Within r²SCAN+rVV10, Tl3Pu2HfS6 (space group C2/m) is found to have a number of electrons in occupied 5d states per Hf atom of 2.6, a number of electrons in occupied 3p states per S atom of 4.5 and a sulfur 3p band centre (filled states only, Fermi level at zero) of -4.13 eV.
Within r²SCAN+U, PbCr3(BO3)4 (space group R32) is found to have a number of electrons in occupied 2p states per B atom of 1.0, a boron 2p band centre (filled states only, Fermi level at zero) of -5.50 eV, a number of electrons in occupied 2p states per O atom of 4.9 and an oxygen 2p band centre (filled states only, Fermi level at zero) of -3.89 eV.
Within DFT (r2SCAN), SrMgZnIn2 (space group I-4m2) is found to have a number of electrons in occupied 3d states per Zn atom of 10, a zinc 3d band centre (filled states only, Fermi level at zero) of -7.19 eV, a number of electrons in occupied 5s states per In atom of 1.5, an indium 5s band centre (filled states only, Fermi level at zero) of -5.60 eV, a number of electrons in occupied 5p states per In atom of 3.2 and an indium 5p band centre (filled states only, Fermi level at zero) of -1.86 eV.
Within r²SCAN+U, CuV5O12 (space group C2) is found to have a number of electrons in occupied 3d states per Cu atom of 9.5, an occupied Cu 3d band centre relative to the VBM of -1.08 eV, a number of electrons in occupied 3d states per V atom of 2.9, an occupied V 3d band centre relative to the VBM of -5.09 eV, a number of electrons in occupied 2p states per O atom of 4.8 and an occupied O 2p band centre relative to the VBM of -4.76 eV.
CaCoIr2Ga4 (space group R-3m) was studied in DFT (r2SCAN), where its number of electrons in occupied 3d states per Co atom equals 7.9, its cobalt 3d band centre (filled states only, Fermi level at zero) equals -2.11 eV, its number of electrons in occupied 5d states per Ir atom equals 8.1, its iridium 5d band centre (filled states only, Fermi level at zero) equals -2.97 eV, its number of electrons in occupied 4s states per Ga atom equals 1.2 and its gallium 4s band centre (filled states only, Fermi level at zero) equals -7.17 eV.
Within r²SCAN+U, GaNpSn2Br8 (space group P2/m) is found to have a number of electrons in occupied 4s states per Ga atom of 2.0, an occupied Ga 4s band centre relative to the VBM of -3.37 eV, a number of electrons in occupied 4p states per Ga atom of 0.9, a number of electrons in occupied 6d states per Np atom of 1.7, a number of electrons in occupied 5f states per Np atom of 4.2 and an occupied Np 5f band centre relative to the VBM of -0.71 eV.
Within r²SCAN+U, BaCo2SbF8 (space group P-1) is found to have a number of electrons in occupied 5p states per Ba atom of 5.9, a barium 5p band centre (filled states only, Fermi level at zero) of -13.76 eV, a number of electrons in occupied 3d states per Co atom of 7.5, a cobalt 3d band centre (filled states only, Fermi level at zero) of -3.46 eV, a number of electrons in occupied 5s states per Sb atom of 1.9 and an antimony 5s band centre (filled states only, Fermi level at zero) of -9.37 eV.
Y2Rh3IrP4 (space group P-4m2) was studied in DFT (r2SCAN), where its number of electrons in occupied 4d states per Y atom equals 2.2, its yttrium 4d band centre (filled states only, Fermi level at zero) equals -3.12 eV, its number of electrons in occupied 4d states per Rh atom equals 8.2, its rhodium 4d band centre (filled states only, Fermi level at zero) equals -3.78 eV, its number of electrons in occupied 5d states per Ir atom equals 7.8 and its iridium 5d band centre (filled states only, Fermi level at zero) equals -3.70 eV.